Computed values

When Ir₂AlGaO₈ [Imm2, No. 44] is calculated with MACE-MPA-0 (machine-learned potential), the VRH shear modulus G is 74.93 GPa, the Young's modulus (Voigt–Reuss–Hill average) is 198.2 GPa, the highest Γ-point phonon frequency of the simulation cell is 656.9 cm^-1, the mixing enthalpy with respect to I41md IrGaO₄ and I41md IrAlO₄ is 0.892 meV atom⁻¹, the ν (Hill average) is 0.323 and the polycrystalline P-wave velocity is 5.942 km s⁻¹.
We ran PET-OMAD-S (machine-learned potential) on SrLaIr₂Ge₄ [Amm2, No. 38] and found that its VRH shear modulus G is 27.78 GPa, its Young's modulus (Voigt–Reuss–Hill average) is 75.90 GPa, its ν (Hill average) is 0.366, its polycrystalline P-wave velocity is 3.812 km s⁻¹, its transverse sound velocity vt of the polycrystalline aggregate is 1.752 km s⁻¹ and its Debye temperature derived from elastic moduli is 214.1 K.
When Rb₂InBiBr₆ [R3, No. 146] is calculated with PET-MAD-S 1.6 (machine-learned potential), the VRH shear modulus G is 5.66 GPa, the Young's modulus (Voigt–Reuss–Hill average) is 14.97 GPa, the single-crystal elastic constant C11 is 23.11 GPa, the single-crystal elastic constant C12 is 13.18 GPa, the single-crystal elastic constant C13 is 10.42 GPa and the single-crystal elastic constant C33 is 15.82 GPa.
When Zn₆S₂SeTe₃ [Cm, No. 8] is calculated with PET-OMat-S (machine-learned potential), the VRH shear modulus G is 25.62 GPa, the Young's modulus (Voigt–Reuss–Hill average) is 65.73 GPa, the highest Γ-point phonon frequency of the simulation cell is 280.6 cm^-1, the ν (Hill average) is 0.283, the polycrystalline P-wave velocity is 4.099 km s⁻¹ and the transverse sound velocity vt of the polycrystalline aggregate is 2.256 km s⁻¹.
When Gd₂TaNbO₈ [P2, No. 3] is calculated with SevenNet-l3i5 (machine-learned potential), the VRH shear modulus G is 60.57 GPa, the Young's modulus (Voigt–Reuss–Hill average) is 158.4 GPa, the highest Γ-point phonon frequency of the simulation cell is 770.8 cm^-1, the mixing enthalpy with respect to P2/c GdTaO₄ and P2/c GdNbO₄ is 0.329 meV atom⁻¹, the ν (Hill average) is 0.308 and the polycrystalline P-wave velocity is 5.343 km s⁻¹.
When NaLi3PtO4 [Cm] is calculated with MACE-MPA-0 (machine-learned potential), the VRH shear modulus G is 22.78 GPa, the Young's modulus (Voigt–Reuss–Hill average) is 59.59 GPa, the highest Γ-point phonon frequency of the simulation cell is 608.6 cm^-1, the mixing enthalpy with respect to I4/m Li₄PtO₄ and I4/m Na₄PtO₄ is 26.14 meV atom⁻¹, the ν (Hill average) is 0.308 and the polycrystalline P-wave velocity is 4.205 km s⁻¹.
We ran PET-OMat-S (machine-learned potential) on AlGa₃N₂PSb [Imm2, No. 44] and found that its VRH shear modulus G is 47.42 GPa, its Young's modulus (Voigt–Reuss–Hill average) is 120.0 GPa, its highest Γ-point phonon frequency of the simulation cell is 592.4 cm^-1, its mixing enthalpy with respect to Amm2 Ga₄N₂PSb and Amm2 Al₄N₂PSb is 3.638 meV atom⁻¹, its ν (Hill average) is 0.266 and its polycrystalline P-wave velocity is 5.478 km s⁻¹.
We ran PBEsol on PdTl₂Br₆ [Fm3̄m, No. 225] and found that its VRH shear modulus G is 8.31 GPa, its Young's modulus (Voigt–Reuss–Hill average) is 22.09 GPa, its single-crystal elastic constant C11 is 28.76 GPa, its single-crystal elastic constant C12 is 17.96 GPa, its single-crystal elastic constant C44 is 11.09 GPa and its highest Γ-point phonon frequency of the simulation cell is 263.6 cm^-1.
We ran PET-OMAD-S (machine-learned potential) on Zn₂Sn₂BiAsSb₂ [P1, No. 1] and found that its VRH shear modulus G is 19.80 GPa, its Young's modulus (Voigt–Reuss–Hill average) is 51.91 GPa, its highest Γ-point phonon frequency of the simulation cell is 229.0 cm^-1, its mixing enthalpy with respect to Cc ZnSnAsSb and Cc ZnSnBiSb is 6.301 meV atom⁻¹, its ν (Hill average) is 0.311 and its polycrystalline P-wave velocity is 3.410 km s⁻¹.
We ran PET-OMAD-S (machine-learned potential) on Pt₁₀ZnHgAl₄ [Immm, No. 71] and found that its VRH shear modulus G is 77.13 GPa, its Young's modulus (Voigt–Reuss–Hill average) is 205.9 GPa, its highest Γ-point phonon frequency of the simulation cell is 277.4 cm^-1, its mixing enthalpy with respect to Cmmm Pt₅ZnAl₂ and Cmmm Pt₅HgAl₂ is 6.032 meV atom⁻¹, its ν (Hill average) is 0.335 and its polycrystalline P-wave velocity is 4.356 km s⁻¹.
When Au6CuAl2 [Fmmm] is calculated with EAM (force field) (remark: doubtful: it relaxed to a cell whose proportions differ from the given one's by over 8%), the VRH shear modulus G is 30.28 GPa, the Young's modulus (Voigt–Reuss–Hill average) is 84.62 GPa, the ν (Hill average) is 0.397, the polycrystalline P-wave velocity is 3.495 km s⁻¹, the transverse sound velocity vt of the polycrystalline aggregate is 1.442 km s⁻¹ and the Debye temperature derived from elastic moduli is 191.0 K.
When Hf₃Ni₂Si₄ [C2/m, No. 12] is calculated with SevenNet-l3i5 (machine-learned potential), the VRH shear modulus G is 62.47 GPa, the Young's modulus (Voigt–Reuss–Hill average) is 167.0 GPa, the ν (Hill average) is 0.337, the polycrystalline P-wave velocity is 5.230 km s⁻¹, the transverse sound velocity vt of the polycrystalline aggregate is 2.594 km s⁻¹ and the Debye temperature derived from elastic moduli is 349.9 K.